Q: What does vdW-DF3-opt2 give for trigonal ordered InP<sub>0.75</sub>As<sub>0.25</sub> in P3m1 (+2.4% [0001] uniaxial strain, lateral dimensions fixed)?
A: The strain energy per atom is 4.793 meV atom⁻¹ and the σ (uniaxial, tension positive) is 2.556 GPa.

Task: estimate the r2SCAN+SOC result for tetragonal VNi<sub>2</sub>Si<sub>2</sub> in I4/mmm.
Answer: electronic DOS in a window of about ±0.2 eV centered on the Fermi energy 0.322 states/eV per atom, maximum local spin moment 1.062 μ_B and maximum absolute site-resolved orbital moment m<sub>orb</sub> 0.007 μ_B

Task: estimate the r²SCAN result for Co3PtN in Pm-3m.
Answer: density 11.78 g/cc, mean nearest-neighbor separation 2.052 Å, cell parameter a 3.789 Å and avg. NN distance at the Co site (2 neighbors) 1.895 Å

Q: What does GGA-PBEsol give for tetragonal ScZrV<sub>2</sub>P<sub>2</sub> in I4mm?
A: The electronic DOS in a window of about ±0.2 eV centered on the Fermi energy is 0.400 states/eV per atom.

Q: What does WC give for monoclinic PbSe<sub>2</sub>O<sub>6</sub> in P2<sub>1</sub>/c?
A: The ΔE<sub>f</sub> is -0.6 eV atom⁻¹.

Q: What does GGA-PBEsol give for CsH2N in P21/m (remark: without LO-TO splitting)?
A: The highest Γ-point phonon frequency is 3347 1/cm.

Task: estimate the MS-PBEl result for orthorhombic La<sub>3</sub>AsS<sub>2</sub> in Immm.
Answer: electronic DOS in a window of about ±0.2 eV centered on the Fermi energy 0.436 states/eV per atom

Q: What does r²SCAN give for tetragonal Zr<sub>2</sub>Pt<sub>2</sub>GaSb in I-42d (+1.6% [110] uniaxial strain) (remark: doubtful)?
A: The ε(0) is 20.